Calculated properties

GGA-PBEsol run on Ti4CO in I41md finished: density of states within about 0.4 eV of the Fermi level = 0.515 states/eV per atom